First-principles data

Compound & Case & Functional & Remark & Result \\
\hline
zinc diffusion along the Σ9 (114)[1$\bar{1}$0] symmetric tilt grain boundary in bcc Mo & - & RPBE & the same calculation in r2SCAN missed its lab check & energy of substitutional Zn relative to the lowest-energy Zn configuration there 0.00 eV; E(Zn_Mo + V_Mo pair) − E(most stable Zn state there) 1.44 eV; energy difference between the Zn interstitial or interstitialcy and the most stable state of Zn there 0.98 eV \\
bulk diffusion of Zn in fcc Rh & - & GGA-PBEsol & the same calculation in r2SCAN missed its lab check & energy of substitutional Zn relative to the lowest-energy Zn configuration there 0.00 eV; E(Zn_Rh + V_Rh pair) − E(most stable Zn state there) 2.00 eV \\
Zn diffusion along the coincidence interface of Ru(0001) with Si-terminated 3C-SiC(111) & 4:3 heterointerface supercell, azimuthal angle 30°, misfit strain of 1.4% and 1.4% accommodated in SiC & GGA-PBEsol & the same calculation in r2SCAN missed its lab check; an idealized interface & energy of substitutional Zn relative to the lowest-energy Zn configuration there 0.00 eV; E(Zn_Ru + V_Ru pair) − E(most stable Zn state there) 1.85 eV; energy difference between the Zn interstitial or interstitialcy and the most stable state of Zn there 3.15 eV \\
bulk diffusion of Zn in fcc Ir & - & RPBE & the same calculation in r2SCAN missed its lab check & energy of substitutional Zn relative to the lowest-energy Zn configuration there 0.00 eV; E(Zn_Ir + V_Ir pair) − E(most stable Zn state there) 1.54 eV \\
Zn diffusion along the (10$\bar{1}$1)[1$\bar{2}$10] symmetric tilt grain boundary in hcp Ru & - & RPBE & the same calculation in r2SCAN missed its lab check & energy of substitutional Zn relative to the lowest-energy Zn configuration there 0.00 eV; E(Zn_Ru + V_Ru pair) − E(most stable Zn state there) 1.80 eV \\